DFT-HSE06 gives a sheet of Mo2 S6 Ta1 an electron work function of 6.07 eV.

r²SCAN+SOC gives the (100) face of Pd1 Sb2 Zr1 in P4/nmm (8.5 Å slab) an electron work function of 4.45 eV.